Computed values

According to r²SCAN, InNi₈Y₃ (space group R3m) has a (ρλ)_max (worst transport axis) of 22.8 ×10⁻¹⁶ Ω m².

According to r²SCAN, CaFeAl4 (space group Pmma) has a (ρλ)_max (worst transport axis) of 115 ×10⁻¹⁶ Ω m².

According to r²SCAN, Hf6NbBi2 (space group P-62m) has a (ρλ)_max (worst transport axis) of 30.1 ×10⁻¹⁶ Ω m².

At the r²SCAN level, B₂Ir₂Tb (space group Fddd) shows a (ρλ)_max (worst transport axis) of 20.5 ×10⁻¹⁶ Ω m².

According to r²SCAN, Ag₂Ga₃Mg₂ (space group C2/m) has a (ρλ)_max (worst transport axis) of 14.7 ×10⁻¹⁶ Ω m².

At the r²SCAN level, TaZn₈ (space group I4/mmm) shows a (ρλ)_max (worst transport axis) of 14.1 ×10⁻¹⁶ Ω m².

At the r2SCAN+rVV10 level, ordered Ba₀.₅Sr₀.₅Cu (space group P6₃mc) shows a (ρλ)_max (worst transport axis) of 32.5 ×10⁻¹⁶ Ω m².

At the r²SCAN level, Pt₄Sc₅Sn (space group P4/mmm) shows a (ρλ)_max (worst transport axis) of 34.5 ×10⁻¹⁶ Ω m².